Simulation summary

surface reaction CHCHC_ads → CHC_ads + CH_ads over Ru(10-11); RPBE//rev-vdW-DF2 (remark: not checked against measurements); ΔE_rxn (species adsorbed separately) -0.63 eV
the reaction acac* + NH3* → Hacac* + NH2* on Mo(110), Hacac: acetylacetone (enol), acac: acetylacetonate; r²SCAN+rVV10//rev-vdW-DF2 (remark: not checked against measurements); ΔE_rxn (species adsorbed separately) 0.38 eV